Task: estimate the DD-PBE0 result for interstitial F in amorphous In-Ga oxide (In:Ga = 2:1) (remark: a learned potential made the glass; not checked against measurements; a lower hop is often missed; one hop doesn't show how mobile it is).
Answer: σ(E<sub>a</sub>) over sites, lowest single hop of F, q = -1 0.53 eV